Calculated properties

| Compound | Symmetry | Case | Theory | Remark | Result |
|---|---|---|---|---|---|
| reaction Rh(hfac)(CO)2(g) + 17/2 H2(g) → Rh(s) + 4 CO(g) + 3 CH4(g) + 6 HF(g) | - | hfac: hexafluoroacetylacetonate | CCSD(T) with measured sublimation enthalpies | - | enthalpy change of the reaction at 298 K -4.70 eV |
| Ru solute at the Rh(111)∥BLG coincidence-lattice interface | - | 1 solute atom/0.81 nm², supercell matching 13:16 surface cells, rotation θ = 13.9°, ε(graphene) = -1.6%, -1.6% | rev-vdW-DF2 | not checked against measurements; an idealized interface, with no sites tried inside the graphene | E_seg at the most favorable segregation site, relative to a substitutional site in bulk Rh (negative if bound) -0.11 eV |
| amorphous In-Ga-O with In:Ga = 3:1 | - | O atom (bonded to 4 In; 2.64 Å from the defect) at interstitial H (charge -1; as H on metal; nearest metals In at 1.8 Å, In at 1.9 Å, In at 3.0 Å, In at 3.1 Å and In at 3.1 Å) | r²SCAN | not checked against measurements; a learned potential made the glass; usually not the lowest form at this charge; without the cell's charged background, about 0.2 eV higher per unit of positive charge; with the core hole its sign may differ | ΔE_B(O 1s, initial state) with respect to the pristine-film O average 0.04 eV; O 1s binding energy shift in the initial-state approximation, relative to the same atom without the defect -0.21 eV |
| gaseous As(NH2)3 | - | name: triaminoarsine | binary-encounter-Bethe (BEB) theory on Hartree-Fock orbitals with an ωB97M-V threshold | this method missed its lab check | maximum total electron-impact ionization cross section 11.2 Å² |
| amorphous-phase Co35Al65 | - | melt-quench structure, spins initialised parallel | GGA-PBEsol | a learned potential made the glass | typical distance from each Co atom to its closest Co neighbor 2.63 angstrom; typical Co→Al NN distance 2.35 angstrom; typical distance from each Al atom to its closest Al neighbor 2.60 angstrom |
| amorphous Ga-Zn-O with Ga:Zn = 2:1 | - | O atom (neighbours Ga at 1.80 Å (which has 4 O), Ga at 1.85 Å (3 O), Zn at 1.91 Å (4 O); 2.83 Å from the defect) at an O vacancy holding two H (charge 0; as two H on metals; the missing O was bonded to 3 Ga; nearest metals Ga at 1.8 Å, Ga at 2.1 Å, Ga at 2.2 Å, Zn at 3.4 Å and Ga at 3.5 Å) | LAK ΔSCF on r2SCAN geometries | not checked against measurements; a learned potential made the glass | O 1s core-level binding energy shift relative to the O average in the defect-free film -0.43 eV |
| Σ9 (221)[1-10] symmetric tilt GB in fcc Al with substitutional Bi | - | 0.48 nm² of GB area per Bi atom, stretched perpendicular to the GB plane at 0 K, in-plane lattice parameters fixed, bicrystal of 80 sites, 5.6 Å minimum width, GBs 14 Å apart, strain measured from the undoped bicrystal length, tension taken as positive | r²SCAN | not fully relaxed; a rearranged structure's, as it has already given way in part | normal stress σ_n (ε = 24.75%) 4.1 GPa; normal stress σ_n (ε = 25.5%) 4.1 GPa; normal stress σ_n (ε = 27%) 4.6 GPa |
| Ni2Al3 | #164 | Ti(Ni), Δμ_i ≤ 0 and vacancy E_f ≥ 0 as the only bounds on the rich limits, no limits from other compounds | optB86b-vdW on r2SCAN geometries | not checked against measurements | solution energy of Ti under Ni-rich conditions, relative to bulk Ti 2.89 eV; solution energy of Ti under Al-rich conditions, relative to bulk Ti 1.35 eV |
| monoclinic (P21/c) ZrO2 with Nd on 6.25% of the cation sites and compensating vacancies on 1.56% of the O sites | - | clamped to the polar phase's (001) plane at -2% biaxial strain, in its own lowest orientation, one quasi-random Zr30Nd2O63 cell | GGA-PBEsol | not checked against measurements | mean static dielectric constant at fixed strain 20.1; ε_⊥ at constant strain (long axis ∥ film normal, twofold axis in the film plane) 17.1; direction-averaged optical permittivity 5.30; minimum principal value of the static relative permittivity tensor at fixed strain 16.9; intermediate principal static κ at fixed strain 20.9; maximum principal value of the clamped static dielectric tensor (constant strain) 22.3 |
| otherwise clean Si0.75Ge0.25(001)-2×1 | - | band of the Si-H stretch of SiH bonded to three Si (one mode per cell) at the reacting site before the step H* + H* → H2(g) (at the two atoms of one dimer (Si-H and Si-H)), lateral cell size 2.4 nm² | rev-vdW-DF2 | - | average length of the stretching bonds 1.503 angstrom |
| α-quartz SiO2 | P3221 | N on O's site next to S on O's site, charge 0, spin 1/2, about C1 symmetry, nucleus: N with 2 Si at 1.68 to 1.69 Å, part of the defect and with the most spin | HSE06 | - | ¹⁴N principal hyperfine coupling constant (smallest in magnitude) -13.4 MHz; intermediate-magnitude principal value of the ¹⁴N hyperfine tensor -14.4 MHz; largest-magnitude principal value of the ¹⁴N hyperfine tensor 93.9 MHz; part of the ¹⁴N hyperfine constant a_iso due to core-electron spin polarization -35.6 MHz |
| SiH2I2* dissociation into SiH2I* and I* on Si-terminated NbSi2(10-12) with 16.3 preadsorbed F atoms per nm² | - | simulation cell of 1.53 nm² in the surface plane | RPBE//rev-vdW-DF2 | the layer has a lower arrangement that the search missed; the surface itself rearranges; the layer rearranges into a higher form than its reference, and a lower one may exist; may include a further rebuilding of the surface; only an estimate, as no saddle converged; it binds differently on the clean surface | E_TS(covered) − E_TS(clean), both relative to the gas phase 3.33 eV |
| lone Pt adatom on stepped Ir(111) at the B step (triangular microfacet) | - | - | transition-state theory on r2SCAN+rVV10 | this method missed its lab check on barriers; the program warned about an electronic state | rate constant k(25 °C) per path for hops along the step's lower edge 0.00059 s⁻¹; rate constant k(100 °C) per path for hops along the step's lower edge 0.73 s⁻¹; rate constant k(250 °C) per path for hops along the step's lower edge 2400 s⁻¹; rate constant k(400 °C) per path for hops along the step's lower edge 220000 s⁻¹ |
| GaAlSb2 | P-4m2 | interstitial Ni, an ordered alloy | HSE06 | a lower state may be missing; spin-orbit coupling matters here, and is left out; less sure for a partly filled d or f shell; this method missed its lab check | (+/0) CTL above the VBM 0.29 eV; (+/0) CTL below the CBM 0.80 eV |
| amorphous ZrO2/amorphous Al2O3 heterostructure | - | interstitial H (charge -1; 2.0 Å into the amorphous ZrO2 from the interface; nearest its centre are H at 0.0 Å, Zr at 2.0 Å and Zr at 2.0 Å) in a stack | PBEsol on HSE06 geometries | atoms' shifts narrowly missed their lab check; one small model of the interface | defect-induced initial-state ΔE_B(Al 2p) for one atom at a distance of 2.5 Å from the defect center -0.06 eV; defect-induced initial-state ΔE_B(O 1s) for one atom at a distance of 2.6 Å from the defect center -0.06 eV; defect-induced initial-state ΔE_B(O 1s) for one atom at a distance of 2.7 Å from the defect center -0.08 eV; defect-induced initial-state ΔE_B(O 1s) for one atom at a distance of 3.3 Å from the defect center -0.04 eV; mean initial-state O 1s core-level shift (CLS) in binding energy due to the defect for 2 atoms at 3.4 Å from its centre -0.04 eV; defect-induced initial-state ΔE_B(O 1s) for one atom at a distance of 3.5 Å from the defect center 0.04 eV |
| Si2H6* → SiH3SiH2* + H* step on Si-terminated t-MoSi2(112) at a PF3 precoverage of 4.0 nm⁻² | - | simulation cell of 1.24 nm² in the surface plane | harmonic transition-state theory on r2SCAN+rVV10//rev-vdW-DF2 | the same calculation in rev-vdW-DF2 missed its lab check on clean surfaces' barriers; the surface itself rearranges; the layer rearranges into a lower form than its reference; an adsorbed state may be short-lived; the layer has a lower arrangement that the search missed; counts from the reactant's rearranged layer; the top may be too high, as its layer is in a higher form than the reactant's; the search may have missed a lower arrangement of the layer | log10 of the forward rate constant in s⁻¹ at 200 °C 7.4; log10 of the forward rate constant in s⁻¹ at 300 °C 8.2; log10 of the forward rate constant in s⁻¹ at 400 °C 8.7 |
| amorphous ZrB2 with one Zr atom replaced by Sn | - | sample mean, one value per site | r²SCAN | not checked against measurements; a learned potential made the glass | substitutional formation energy referenced to bulk Sn and bulk Zr 3.58 eV |
| B1 tantalum monocarbide | - | Zn(Ta) | r²SCAN | not checked against measurements | dE_f/dε for biaxial strain in the (001) plane, tension positive 12 meV/%; ∂E_form/∂ε for [100] uniaxial loading with free lateral relaxation, tensile strain positive 5 meV/% |
| the aqueous cleavage of the Al-P bond of AlCl2(H2O)-PH2 (a cluster model of AlP) by water | - | 3 further explicit waters, in pure water, hydrolysis | DLPNO-CCSD(T)/CBS//B3LYP-D4 plus ωB97M-V/SMD solvation | this method missed its lab check; includes the metal's uptake of water; the metal may hold too few waters | Gibbs free energy of association of the separated reactants into the reactant complex at 25 °C -5.7 kJ mol⁻¹; G(TS1) − G(separated reactants) for H transfer at 25 °C 33.8 kJ mol⁻¹; G(intermediate) − G(separated reactants) at 25 °C (bond intact, no new metal-bound group other than water) -54.2 kJ mol⁻¹; Gibbs free energy of TS2 (Al–P bond cleavage) relative to the separated reactants at 25 °C -55.3 kJ mol⁻¹; G(product complex) − G(separated reactants) at 25 °C -85.2 kJ mol⁻¹ |
| polar orthorhombic (Pca21) Hf0.5Zr0.5O2 with Mg on 6.25% of the cation sites and Nb on 12.5% of the cation sites | - | stress-free, one quasi-random Hf13Zr13Nb4Mg2O64 cell, lowest unconstrained path found for polarization reversal in 32 formula units | GGA-PBEsol | not checked against measurements | barrier height for polarization switching 37.6 meV per formula unit |
| Si–Si bond cleavage in SiF3-Si(SiH3)2GeH3 (SiGe cluster model) by H2O in aqueous solution | - | pure water, 3 explicit water molecules added, via the associative pathway | LC-ωPBE-D3(BJ)/SMD//B3LYP-D4 | this method missed its lab check | Gibbs free energy of association of the separated reactants into the reactant complex at 25 °C 25.6 kJ mol⁻¹; Gibbs free energy difference ΔG at 25 °C of transition state 1 (Si-O formation accompanied by H transfer) with respect to the sum of the isolated reactants 54.2 kJ mol⁻¹; Gibbs free energy of the intermediate (adduct) relative to the separated reactants at 25 °C 5.3 kJ mol⁻¹; Gibbs free energy of TS2 (Si–Si cleavage with 2 H transfers) relative to the separated reactants at 25 °C 91.8 kJ mol⁻¹; G(product complex) − G(separated reactants) at 25 °C -70.0 kJ mol⁻¹ |
| amorphous In-Ga-O with In:Ga = 1:2 | - | O atom (bonded to 1 In and 2 Ga at 1.80 to 2.14 Å), non-defective cell, melt-quench realization 7 | HSE06 on r2SCAN geometries | such values missed their lab check; a learned potential made the glass | C_Q(¹⁷O) 4.48 MHz |
| clean Ge(001)-2×1 | - | reaction AsCl3(g) → AsCl2* + Cl* (dissociative adsorption; the two halves go to the two atoms of one dimer) at whichever two nearby dimer atoms give the lowest path (bare Ge and bare Ge), 2.56 nm² cell | rev-vdW-DF2//r2SCAN+rVV10 | r2SCAN+rVV10 missed its lab check on barriers | E_a from the adsorbed state 0.04 eV; apparent barrier referenced to separated reactants -0.52 eV; barrier for the reverse reaction 1.63 eV; overall activation energy, largest rise from any state to a later one 0.04 eV |
| MoP (molybdenum phosphide) | #187 | free-standing 0.65 nm thick (11-20) film, 4 layers of atoms, upper face decorated with ordered hydrogen adatoms (5.6 nm⁻²), J ∥ [0001], T = 300 K | RPBE on rescaled r2SCAN geometries | not checked against measurements; functionals differ widely on its moments | conductance per unit width in the ballistic limit (Fermi energy shifted by -0.2 eV) 5.37 G₀/nm; conductance per unit width in the ballistic limit (Fermi energy shifted by -0.1 eV) 5.34 G₀/nm; conductance per unit width in the ballistic limit (Fermi energy shifted by +0.1 eV) 4.87 G₀/nm; conductance per unit width in the ballistic limit (Fermi energy shifted by +0.2 eV) 5.56 G₀/nm |